First-principles data

## Hf0.857Pt0.143Se2 in P-3m1, no. 164, random solid solution
r2SCAN+rVV10 results
formation energy: -1.36 eV per atom

## BiSe2 in C2/m, no. 12
r2SCAN+rVV10 results
formation energy: -0.33 eV per atom

## BaPt2S3 in P41212, no. 92
r2SCAN results
formation energy: -1.17 eV per atom

## Sr(Pt0.75Cu0.25)2Sb2 in P4/nmm, no. 129, random solid solution
r2SCAN results
remark: The cell didn't keep the structure that is given, since the atoms of one kind of site moved 0.30 Å together, so its values are those of a distorted form
formation energy: -0.76 eV per atom

## SrZr0.625Sn0.375O3 in I4/mcm, no. 140, random solid solution
r2SCAN results
remark: The cell didn't keep the structure that is given, since the atoms of one kind of site moved 0.33 Å together, so its values are those of a distorted form
formation energy: -3.18 eV per atom

## NbN0.733S0.267 in P-6m2, random alloy
r2SCAN results
formation energy: -1.09 eV per atom

## U2O2Cl5 in Cmmm
r2SCAN+U results
formation energy: -2.50 eV per atom
experiment: U2O2Cl5 (phase not stated): formation enthalpy = -2197.4 kJ/mol (single crystal, 298 K)

## GaInSb (Ga content 75.6%) in F-43m, no. 216, random solid solution
r2SCAN+rVV10 results
formation energy: -0.20 eV per atom

## LaCu0.75Ga0.25O3 in R-3c, random alloy
r2SCAN results
formation energy: -2.43 eV per atom

## Mo0.762Nb0.238Si2 in P6222, random alloy
r2SCAN results
formation energy: -0.46 eV per atom

## SrIr2P2 in P3221, no. 154
r2SCAN results
formation energy: -1.04 eV per atom

## Zr0.875Cr0.125O2 in P21/c, no. 14, random solid solution
r2SCAN results
formation energy: -3.49 eV per atom